Calculated properties

Formula & System & Functional & Remark & Result \\
\hline
amorphous Si3N4 with 4.3 NH2 and 4.3 NH per nm² & reaction BuCCH → C6H10* (in which the surface's Si-N bond parts; BuCCH = 1-hexyne), 1.16 nm² cell, gas at 10 Pa & transition-state theory on ωB97M-V//r2SCAN+rVV10 & r2SCAN+rVV10 missed its lab check on sticking probabilities; its edge-sharing tetrahedra may be unusually reactive; one patch of a glass that a learned potential made; the slab has a lower form; with estimated vibrations & log10(net TOF / s⁻¹) at 150 °C, without competing reactions -21.0; log10(net TOF / s⁻¹) at 250 °C, without competing reactions -17.1; log10(net TOF / s⁻¹) at 350 °C, without competing reactions -14.5; log10(net TOF / s⁻¹) at 450 °C, without competing reactions -12.6 \\
the gas-phase oxidative addition Mo(CO)5 + CH4 → MoH(CH3)(CO)5 & - & CCSD(T)//ωB97X-D3(BJ) & the same calculation in ωB97M-V missed its lab check on transition metals' reaction enthalpies & ΔH_rxn at 298 K 72.2 kJ/mol \\